First-principles data

Task: estimate the r2SCAN+rVV10 result for a (10-1)-oriented ZnRbBr3 surface (space group No. 15).
Answer: adsorption energy of CO by the try's functional -0.223 eV

Task: estimate the r2SCAN+rVV10 result for a (100)-oriented UAgBr6 surface (space group No. 5).
Answer: adsorption energy of CO by the try's functional -0.369 eV and length of the adsorbed CO's bond 1.125 Å

Q: What does r2SCAN+rVV10 give for a (10-1)-oriented CdKBr3 surface (space group No. 15)?
A: The adsorption energy of CO by the try's functional is -0.249 eV.

Q: What does r2SCAN+rVV10 give for a (0001)-oriented NbMgBr6 surface (space group No. 163)?
A: The adsorption energy of CO by the try's functional is -0.095 eV and the length of the adsorbed CO's bond is 1.127 Å.